Simulation summary

When an ordered SrSe₀.₅S₀.₅(110) slab (P4/mmm, #123) (6.2 Å thick film) is calculated with DFT (r2SCAN), the VBM depth below vacuum is 4.78 eV.
We ran DFT (r2SCAN) on the neutral point defect V(Te) (site 5 of 5) in In₇Te₁₀ (R32, #155) (in the indium-rich limit, using a cell of 34 atoms) (remark: doubtful: it includes the strain energy of another functional's geometry) and found that its energy of formation is 1.15 eV.